DD-PBE0 on HSE06 geometries run on bixbyite indium oxide in Ia-3, silicon atom occupying an indium lattice site next to the oxygen self-interstitial, charge +2, spin 1/2, on the In site with 6 O at a mean 2.19 Å, about C1 symmetry, nucleus: In with 6 O at 2.10 to 2.31 Å, 3.22 Å from the atom with the most spin finished: indium-115 quadrupole coupling constant eQV_zz/h = 203 MHz, net spin within the atom's Voronoi cell = 0.001 electrons
rev-vdW-DF2//r2SCAN+rVV10 run on atomic O adsorbed on Ge(100)-(2×1), with one H on each dimer atom, coverage 0.78 per nm², reacted: OH (with H from the surface, on Ge) (remark: not checked against measurements; other products may be lower) finished: reactive chemisorption energy, gas-phase reference (negative = exothermic) = -5.55 eV
TASK on r2SCAN+rVV10 geometries run on Ta-doped 2H-MoS2 (P63/mmc, 12.5% of Mo sites substituted, 2.3×10²¹ cm⁻³), bulk layered crystal, periodic array of neutral dopants, at the undoped r2SCAN+rVV10 lattice, no spin-orbit coupling (remark: not checked against measurements) finished: conduction band edge shift ΔEc on doping (lowest split level) = 0.065 eV, Bloch spectral weight of the lowest-lying level of the split CB edge = 66 %, change in energy on doping of the second-lowest level arising from the conduction band edge splitting = 0.149 eV, spectral weight of the second-lowest level of the split conduction band edge = 20 %
HSE06 run on SiO2 film on the Si(110) substrate, Si atom (bonded to 1 H at 1.65 Å and 4 Si at 2.34 to 2.53 Å; bonded to the added H; 4.5 Å into the Si from the interface) at interstitial H (charge -1; 4.5 Å into the Si from the interface) in a stack (remark: one small model of the interface) finished: IAO-derived net atomic charge q(Si) in the ground state = 0.09 e
ωB97X-D3(BJ) run on intermediate of the gas-phase ligand exchange Pt(MeCp)(CH3)3 + AlH(CH3)2 → PtH(MeCp)(CH3)2 + Al(CH3)3, singlet, with both the old and the new bonds finished: d(Al–C) for the bond formed by the reaction = 2.23 Å, Mayer bond order of the Al–C bond formed in the reaction = 0.50
rev-vdW-DF2 on r2SCAN+rVV10 geometries run on amorphous SiO2 of low density, one HCl molecule, at one cell's bottleneck, in a ring of 9 Si and 9 O atoms, centred 2.44 Å from the nearest atom of the undisturbed glass, closest contact H to O 1.67 Å (remark: not checked against measurements; the glass is a bond-switching model; the top is approximate, as no saddle converged) finished: permeation activation energy EP (maximum along the most favorable pathway through the glass, measured from the free gas) = 0.01 eV, migration energy Em (deepest site to the peak of the lowest-barrier path across the glass) = 0.38 eV
HSE06 run on single N-for-O substitution in an amorphous InGaZnO4 model obtained by cooling at 3 K ps⁻¹, at an O site originally bonded to Ga at 1.88 Å, Zn at 2.02 Å, Zn at 2.10 Å, In at 2.29 Å, Fermi level at the conduction band minimum, against ½N2 and ½O2 (remark: a learned potential made the glass; not checked against measurements, and a related check on crystals missed; one site in one model; includes a lasting rearrangement of the glass) finished: formation energy of the defect in the +1 charge state = 4.77 eV
r2SCAN + Boltzmann transport with a constant mean free path run on LiCu2Ge in Fm-3m, r2SCAN structure (remark: this method missed its lab check) finished: 295 K ordinary Hall coeff. (low field, − for electrons, + for holes) = 1.59 ×10⁻¹⁰ m³/C
RPBE//rev-vdW-DF2 run on adlayer of Cp on Si-terminated TiSi(210) (axes b < c < a), 1.95 nm² cell (remark: not checked against measurements; the surface itself rearranges) finished: average formation energy per adsorbate with respect to CH4 and H2 gases, 3.1 adsorbates/nm² = 6.64 eV, average formation energy per adsorbate with respect to CH4 and H2 gases, 3.6 adsorbates/nm² = 6.79 eV, average formation energy per adsorbate with respect to CH4 and H2 gases, 4.1 adsorbates/nm² = 7.01 eV
r2SCAN+rVV10 on rescaled rev-vdW-DF2 geometries run on Co in place of one Ta atom 2.2 Å below the Ta(110) surface (remark: the same calculation in rev-vdW-DF2 missed its lab check on pure metals; its moment differs between functionals, so its structure may too; reference state: a lower magnetic state may have been missed) finished: energy of segregation from the corresponding site 4.6 Å deep to this site (negative if favorable) = 0.08 eV
RPBE ΔSCF on r2SCAN+rVV10 geometries run on uncovered (111) face of CoSi2 with a terminal silicon–cobalt–silicon trilayer, O atom (bonded to C, and to Si of the surface; accepting an H bond from O) of intact adsorbed acetylacetone (enol), coverage 0.91 per nm² (remark: not checked against measurements) finished: core-level O 1s binding-energy shift (relative to O bonded to C in gaseous Hacac, after adding the adsorbate-free surface's work function) = -0.85 eV
r2SCAN+rVV10 run on Si(110) with one H on every top Si atom after H→Cl exchange of 2.4 per nm², reaction H(surface) + HCl(g) → Cl(surface) + H2(g), 1.25 nm² cell (remark: this method missed its lab check on metals) finished: avg. reaction energy, zero to current coverage = -0.83 eV, mean ΔE_rxn from 0.8 nm⁻² up to this coverage = -0.83 eV